Simulation summary

When 3R-silver indium oxide (uniaxial [11-20] strain of +1%) is calculated with LDA, the calculated energy band gap is 0.3 eV. Measurements on unstrained AgInO2 (α, delafossite, R-3m) find a band gap of 1.92 eV.